{"formula": "outward H diffusion at TaSi2(10-12) (Si-terminated)", "case": "1.0 H atoms/nm², from its most stable site 2.15 to 4.3 Å deep to that up to 2.15 Å deep", "xc": "rev-vdW-DF2", "remark": "not checked against measurements; not the effective barrier, as the route passes a lower minimum that would trap the atom", "energy of the saddle point relative to the starting site, without zero-point energy [eV]": 0.39}
{"formula": "inward diffusion of O at the ferromagnetic Ni(111) surface", "case": "the most weakly bound atom of an adsorbed layer of 4.2 O atoms/nm² (2 per cell), with the others left on the surface, from its most stable site up to 2.15 Å deep to that 2.15 to 4.3 Å deep", "xc": "rev-vdW-DF2", "remark": "not checked against measurements; not the effective barrier, as the route passes a lower minimum that would trap the atom", "energy of the saddle point relative to the starting site, without zero-point energy [eV]": 1.33}
{"formula": "C out-diffusion at the stepped Ru(10-15) surface", "case": "1.0 C atoms/nm², from its most stable site up to 2.15 Å deep to that on the surface", "xc": "BEEF-vdW on rescaled rev-vdW-DF2 geometries", "remark": "not checked against measurements; a lower route may have been missed; not the effective barrier, as the route passes a lower minimum that would trap the atom", "energy of the saddle point relative to the starting site, without zero-point energy [eV]": 0.11}
{"formula": "penetration of atomic phosphorus into the aluminum-terminated (110) surface of Al3Ti", "case": "1.4 P atoms/nm², from its most stable site up to 2.15 Å deep to that 2.15 to 5 Å deep", "xc": "r2SCAN+rVV10 on rescaled rev-vdW-DF2 geometries", "remark": "not checked against measurements; a host atom moved far off its site; metastable, as a structure with a displaced host atom lies over 1 eV lower; the saddle leads to a state with a displaced host atom; not the effective barrier, as the route passes a lower minimum that would trap the atom", "energy of the saddle point relative to the starting site, without zero-point energy [eV]": 0.72}
{"formula": "penetration of atomic carbon into the aluminum-terminated (100) surface of NiAl", "case": "1.5 C atoms/nm², from its most stable site up to 2.15 Å deep to that 2.15 to 4.3 Å deep", "xc": "rev-vdW-DF2", "remark": "not checked against measurements; a host atom moved far off its site; metastable, as a structure with a displaced host atom lies lower; not the effective barrier, as the route passes a lower minimum that would trap the atom", "energy of the saddle point relative to the starting site, without zero-point energy [eV]": 0.70}
{"formula": "outward diffusion of O at the Ru/Si-terminated CsCl-type RuSi(110) surface", "case": "the most weakly bound atom of an adsorbed layer of 9.6 O atoms/nm² (7 per cell), with the others left on the surface, from its most stable site up to 2.15 Å deep to that on the surface", "xc": "r2SCAN+rVV10 on rescaled rev-vdW-DF2 geometries", "remark": "not checked against measurements; the layer reconstructs the surface, and other reconstructions may be lower; a whole plane shifted sideways, so it may depend on the slab's size; metastable, as a structure with another adatom moved lies lower; the saddle leads to a state with another adatom moved; not the effective barrier, as the route passes a lower minimum that would trap the atom", "energy of the saddle point relative to the starting site, without zero-point energy [eV]": 0.33}